First-principles data

bare (010) β-Ga2O3, surface Ga atom (bonded to 5 O; 1.8 Å below the adsorbate-free surface's top heavy atom) beside reacted WF6 (split into F5W (on Ga and O) and F (on Ga)), coverage 0.73 per nm² by r2SCAN+rVV10 (remark: the surface is metastable, as it has a lower form; other products may be lower) → shortest bond length Ga-O 1.86 Å, longest bond length Ga-O 2.00 Å